PET-MAD-S 1.6 (machine-learned potential) gives W replacing Zr (W<sub>Zr</sub>) in ZrNi<sub>4</sub>P<sub>2</sub> (P4<sub>2</sub>/mnm) (1 in 4) a substitution energy of 3.31 eV.
r2SCAN predicts that Cd replacing Tl (Cd<sub>Tl</sub>) in CrVO4-type thallic phosphate (1 in 6) has a substitution energy of 0.13 eV.
r²SCAN+rVV10 predicts that Co substituting for Zr in Zr2Si (I4/mcm) (1 in 16) has a substitution energy of 2.56 eV.
r²SCAN+rVV10 predicts that Ca replacing Ni (Ca<sub>Ni</sub>) in Cu3Au-type Ni<sub>3</sub>In (1 in 24) has a substitution energy of 1.32 eV.